First-principles data

Zr₃RhAl₃Si₂ (P6̄2m, hexagonal)
functional: r2SCAN
bare plasma frequency ωpl: 2.56 eV
RMS Fermi velocity: 2.81 ×10⁵ m/s
resistivity–mean free path product (ρλ): 25.7 ×10⁻¹⁶ Ω m²
lowest plasma frequency ωp: 1.69 eV
maximum plasma energy ħω_p: 2.90 eV
resistivity scaling figure of merit ρλ for the best axis: 21.0 ×10⁻¹⁶ Ω m²

Y₃FeC₃ (Cmcm, orthorhombic)
functional: r2SCAN
bare plasma frequency ωpl: 2.02 eV
RMS Fermi velocity: 2.82 ×10⁵ m/s
resistivity–mean free path product (ρλ): 35.6 ×10⁻¹⁶ Ω m²
lowest plasma frequency ωp: 1.77 eV
maximum plasma energy ħω_p: 2.42 eV
resistivity scaling figure of merit ρλ for the best axis: 25.8 ×10⁻¹⁶ Ω m²

La2Y3ScTe6 (C2/m)
functional: r2SCAN+rVV10
bare plasma frequency ωpl: 4.09 eV
RMS Fermi velocity: 5.38 ×10⁵ m/s
resistivity–mean free path product (ρλ): 16.9 ×10⁻¹⁶ Ω m²
lowest plasma frequency ωp: 3.83 eV
maximum plasma energy ħω_p: 4.24 eV
resistivity scaling figure of merit ρλ for the best axis: 16.1 ×10⁻¹⁶ Ω m²

AuGaSi (C2/m)
functional: r2SCAN
bare plasma frequency ωpl: 5.10 eV
RMS Fermi velocity: 7.85 ×10⁵ m/s
resistivity–mean free path product (ρλ): 15.8 ×10⁻¹⁶ Ω m²
lowest plasma frequency ωp: 4.10 eV
maximum plasma energy ħω_p: 6.05 eV
resistivity scaling figure of merit ρλ for the best axis: 12.3 ×10⁻¹⁶ Ω m²

NbGa₂ (I4₁/amd, tetragonal)
functional: r2SCAN
bare plasma frequency ωpl: 2.53 eV
RMS Fermi velocity: 3.34 ×10⁵ m/s
resistivity–mean free path product (ρλ): 28.2 ×10⁻¹⁶ Ω m²
lowest plasma frequency ωp: 1.89 eV
maximum plasma energy ħω_p: 2.80 eV
resistivity scaling figure of merit ρλ for the best axis: 24.2 ×10⁻¹⁶ Ω m²

BaPdCuSi₂ (I4̄m2, tetragonal)
functional: r2SCAN
bare plasma frequency ωpl: 4.83 eV
RMS Fermi velocity: 5.80 ×10⁵ m/s
resistivity–mean free path product (ρλ): 13.4 ×10⁻¹⁶ Ω m²
lowest plasma frequency ωp: 4.61 eV
maximum plasma energy ħω_p: 5.24 eV
resistivity scaling figure of merit ρλ for the best axis: 13.0 ×10⁻¹⁶ Ω m²

WMn₄Al₃ (P4/mmm, tetragonal)
functional: r2SCAN
bare plasma frequency ωpl: 2.94 eV
RMS Fermi velocity: 3.73 ×10⁵ m/s
resistivity–mean free path product (ρλ): 21.6 ×10⁻¹⁶ Ω m²
lowest plasma frequency ωp: 0.50 eV
maximum plasma energy ħω_p: 3.59 eV
resistivity scaling figure of merit ρλ for the best axis: 14.5 ×10⁻¹⁶ Ω m²

LaZr₂Ag (P4mm, tetragonal)
functional: r2SCAN
bare plasma frequency ωpl: 3.60 eV
RMS Fermi velocity: 3.87 ×10⁵ m/s
resistivity–mean free path product (ρλ): 15.6 ×10⁻¹⁶ Ω m²
lowest plasma frequency ωp: 2.98 eV
maximum plasma energy ħω_p: 3.88 eV
resistivity scaling figure of merit ρλ for the best axis: 13.5 ×10⁻¹⁶ Ω m²

HfPd₁₂Sn₃ (P4/mmm, tetragonal)
functional: r2SCAN
bare plasma frequency ωpl: 2.44 eV
RMS Fermi velocity: 4.34 ×10⁵ m/s
resistivity–mean free path product (ρλ): 37.5 ×10⁻¹⁶ Ω m²
lowest plasma frequency ωp: 2.13 eV
maximum plasma energy ħω_p: 2.58 eV
resistivity scaling figure of merit ρλ for the best axis: 34.1 ×10⁻¹⁶ Ω m²

BaGa₂Al₄ (Cmmm, orthorhombic)
functional: r2SCAN
bare plasma frequency ωpl: 5.63 eV
RMS Fermi velocity: 9.26 ×10⁵ m/s
resistivity–mean free path product (ρλ): 16.0 ×10⁻¹⁶ Ω m²
lowest plasma frequency ωp: 4.28 eV
maximum plasma energy ħω_p: 6.32 eV
resistivity scaling figure of merit ρλ for the best axis: 12.8 ×10⁻¹⁶ Ω m²

MnNiRuSi (F-43m)
functional: r2SCAN
bare plasma frequency ωpl: 4.72 eV
RMS Fermi velocity: 5.92 ×10⁵ m/s
resistivity–mean free path product (ρλ): 15.0 ×10⁻¹⁶ Ω m²
spin polarization of the current: 96 %

Ti₆TaFe₅ (Immm, orthorhombic)
functional: r2SCAN
bare plasma frequency ωpl: 3.55 eV
RMS Fermi velocity: 2.95 ×10⁵ m/s
resistivity–mean free path product (ρλ): 12.8 ×10⁻¹⁶ Ω m²
lowest plasma frequency ωp: 3.26 eV
maximum plasma energy ħω_p: 3.74 eV
resistivity scaling figure of merit ρλ for the best axis: 11.8 ×10⁻¹⁶ Ω m²

Sr₂Pd₄AuSb₃ (P4̄m2, tetragonal)
functional: r2SCAN
bare plasma frequency ωpl: 4.35 eV
RMS Fermi velocity: 6.17 ×10⁵ m/s
resistivity–mean free path product (ρλ): 16.7 ×10⁻¹⁶ Ω m²
lowest plasma frequency ωp: 3.47 eV
maximum plasma energy ħω_p: 4.73 eV
resistivity scaling figure of merit ρλ for the best axis: 14.0 ×10⁻¹⁶ Ω m²

Ti₄SiN₂ (Cmcm, orthorhombic)
functional: r2SCAN
bare plasma frequency ωpl: 3.03 eV
RMS Fermi velocity: 2.90 ×10⁵ m/s
resistivity–mean free path product (ρλ): 16.5 ×10⁻¹⁶ Ω m²
lowest plasma frequency ωp: 2.04 eV
maximum plasma energy ħω_p: 3.87 eV
resistivity scaling figure of merit ρλ for the best axis: 10.3 ×10⁻¹⁶ Ω m²

Ga₅Sn (Immm, orthorhombic)
functional: r2SCAN
bare plasma frequency ωpl: 9.80 eV
RMS Fermi velocity: 12.9 ×10⁵ m/s
resistivity–mean free path product (ρλ): 6.94 ×10⁻¹⁶ Ω m²
lowest plasma frequency ωp: 8.93 eV
maximum plasma energy ħω_p: 10.43 eV
resistivity scaling figure of merit ρλ for the best axis: 6.26 ×10⁻¹⁶ Ω m²

Y₂MgRh₅Ge₂ (P4/mbm, tetragonal)
functional: r2SCAN
bare plasma frequency ωpl: 3.42 eV
RMS Fermi velocity: 5.29 ×10⁵ m/s
resistivity–mean free path product (ρλ): 23.0 ×10⁻¹⁶ Ω m²
lowest plasma frequency ωp: 1.99 eV
maximum plasma energy ħω_p: 5.21 eV
resistivity scaling figure of merit ρλ for the best axis: 10.5 ×10⁻¹⁶ Ω m²

Au₃In₂Si (Cmcm, orthorhombic)
functional: r2SCAN
bare plasma frequency ωpl: 5.60 eV
RMS Fermi velocity: 9.54 ×10⁵ m/s
resistivity–mean free path product (ρλ): 15.9 ×10⁻¹⁶ Ω m²
lowest plasma frequency ωp: 5.39 eV
maximum plasma energy ħω_p: 5.89 eV
resistivity scaling figure of merit ρλ for the best axis: 14.9 ×10⁻¹⁶ Ω m²

HfNb (Imma, orthorhombic)
functional: r2SCAN
bare plasma frequency ωpl: 4.71 eV
RMS Fermi velocity: 3.54 ×10⁵ m/s
resistivity–mean free path product (ρλ): 8.38 ×10⁻¹⁶ Ω m²
lowest plasma frequency ωp: 3.99 eV
maximum plasma energy ħω_p: 5.44 eV
resistivity scaling figure of merit ρλ for the best axis: 6.27 ×10⁻¹⁶ Ω m²

Mg₄Pd₇Au (P1̄, triclinic)
functional: r2SCAN
bare plasma frequency ωpl: 5.20 eV
RMS Fermi velocity: 6.81 ×10⁵ m/s
resistivity–mean free path product (ρλ): 13.1 ×10⁻¹⁶ Ω m²
lowest plasma frequency ωp: 4.57 eV
maximum plasma energy ħω_p: 5.71 eV
resistivity scaling figure of merit ρλ for the best axis: 11.0 ×10⁻¹⁶ Ω m²

Fe₃Co₂Ni₃ (Immm, orthorhombic)
functional: r2SCAN
bare plasma frequency ωpl: 6.53 eV
RMS Fermi velocity: 5.42 ×10⁵ m/s
resistivity–mean free path product (ρλ): 8.47 ×10⁻¹⁶ Ω m²
lowest plasma frequency ωp: 6.47 eV
maximum plasma energy ħω_p: 6.59 eV
resistivity scaling figure of merit ρλ for the best axis: 8.02 ×10⁻¹⁶ Ω m²

Tm2Ru3Ge5 (Ibam)
functional: r2SCAN
bare plasma frequency ωpl: 1.50 eV
RMS Fermi velocity: 3.43 ×10⁵ m/s
resistivity–mean free path product (ρλ): 81.0 ×10⁻¹⁶ Ω m²
lowest plasma frequency ωp: 0.78 eV
maximum plasma energy ħω_p: 1.99 eV
resistivity scaling figure of merit ρλ for the best axis: 49.4 ×10⁻¹⁶ Ω m²

Pd₃PtCu (P2₁/m, monoclinic)
functional: r2SCAN
bare plasma frequency ωpl: 3.69 eV
RMS Fermi velocity: 2.71 ×10⁵ m/s
resistivity–mean free path product (ρλ): 12.9 ×10⁻¹⁶ Ω m²
lowest plasma frequency ωp: 3.29 eV
maximum plasma energy ħω_p: 4.13 eV
resistivity scaling figure of merit ρλ for the best axis: 9.76 ×10⁻¹⁶ Ω m²

Ba₂Pt₃RhO₁₂ (R3̄m, rhombohedral)
functional: r2SCAN
bare plasma frequency ωpl: 1.74 eV
RMS Fermi velocity: 2.45 ×10⁵ m/s
resistivity–mean free path product (ρλ): 42.7 ×10⁻¹⁶ Ω m²
lowest plasma frequency ωp: 1.65 eV
maximum plasma energy ħω_p: 1.78 eV
resistivity scaling figure of merit ρλ for the best axis: 41.0 ×10⁻¹⁶ Ω m²

Mg14ZnBi (Amm2)
functional: r2SCAN
bare plasma frequency ωpl: 4.66 eV
RMS Fermi velocity: 7.20 ×10⁵ m/s
resistivity–mean free path product (ρλ): 17.2 ×10⁻¹⁶ Ω m²
lowest plasma frequency ωp: 4.43 eV
maximum plasma energy ħω_p: 4.82 eV
resistivity scaling figure of merit ρλ for the best axis: 16.3 ×10⁻¹⁶ Ω m²

CeCdSn₂ (P4/mmm, tetragonal)
functional: r2SCAN
bare plasma frequency ωpl: 4.94 eV
RMS Fermi velocity: 5.97 ×10⁵ m/s
resistivity–mean free path product (ρλ): 13.8 ×10⁻¹⁶ Ω m²
lowest plasma frequency ωp: 4.90 eV
maximum plasma energy ħω_p: 5.03 eV
resistivity scaling figure of merit ρλ for the best axis: 13.2 ×10⁻¹⁶ Ω m²

Pd₈Sn₂B (Immm, orthorhombic)
functional: r2SCAN
bare plasma frequency ωpl: 5.24 eV
RMS Fermi velocity: 6.82 ×10⁵ m/s
resistivity–mean free path product (ρλ): 12.7 ×10⁻¹⁶ Ω m²
lowest plasma frequency ωp: 4.24 eV
maximum plasma energy ħω_p: 5.79 eV
resistivity scaling figure of merit ρλ for the best axis: 10.4 ×10⁻¹⁶ Ω m²

Y₄Ni₃Al (Pmm2, orthorhombic)
functional: r2SCAN
bare plasma frequency ωpl: 2.82 eV
RMS Fermi velocity: 3.26 ×10⁵ m/s
resistivity–mean free path product (ρλ): 21.8 ×10⁻¹⁶ Ω m²
lowest plasma frequency ωp: 1.54 eV
maximum plasma energy ħω_p: 3.61 eV
resistivity scaling figure of merit ρλ for the best axis: 13.3 ×10⁻¹⁶ Ω m²

CaLaPd₂Pt₆B₂ (P6/mmm, hexagonal)
functional: r2SCAN
bare plasma frequency ωpl: 4.03 eV
RMS Fermi velocity: 5.75 ×10⁵ m/s
resistivity–mean free path product (ρλ): 18.5 ×10⁻¹⁶ Ω m²
lowest plasma frequency ωp: 3.66 eV
maximum plasma energy ħω_p: 4.67 eV
resistivity scaling figure of merit ρλ for the best axis: 15.5 ×10⁻¹⁶ Ω m²

KIrV₂O₈ (C2/m, monoclinic)
functional: r2SCAN
bare plasma frequency ωpl: 1.07 eV
RMS Fermi velocity: 2.07 ×10⁵ m/s
resistivity–mean free path product (ρλ): 92.4 ×10⁻¹⁶ Ω m²
lowest plasma frequency ωp: 0.11 eV
maximum plasma energy ħω_p: 1.33 eV
resistivity scaling figure of merit ρλ for the best axis: 59.2 ×10⁻¹⁶ Ω m²

YGaAl (C2/m, monoclinic)
functional: r2SCAN
bare plasma frequency ωpl: 3.80 eV
RMS Fermi velocity: 4.77 ×10⁵ m/s
resistivity–mean free path product (ρλ): 17.1 ×10⁻¹⁶ Ω m²
lowest plasma frequency ωp: 3.41 eV
maximum plasma energy ħω_p: 4.43 eV
resistivity scaling figure of merit ρλ for the best axis: 11.9 ×10⁻¹⁶ Ω m²

Sc6AuZn3 (P21/m)
functional: r2SCAN
bare plasma frequency ωpl: 1.52 eV
RMS Fermi velocity: 1.72 ×10⁵ m/s
resistivity–mean free path product (ρλ): 39.4 ×10⁻¹⁶ Ω m²
lowest plasma frequency ωp: 1.42 eV
maximum plasma energy ħω_p: 1.69 eV
resistivity scaling figure of merit ρλ for the best axis: 34.5 ×10⁻¹⁶ Ω m²

Zr₃NiSi₃ (C2/m, monoclinic)
functional: r2SCAN
bare plasma frequency ωpl: 2.36 eV
RMS Fermi velocity: 2.82 ×10⁵ m/s
resistivity–mean free path product (ρλ): 26.9 ×10⁻¹⁶ Ω m²
lowest plasma frequency ωp: 2.17 eV
maximum plasma energy ħω_p: 2.55 eV
resistivity scaling figure of merit ρλ for the best axis: 25.8 ×10⁻¹⁶ Ω m²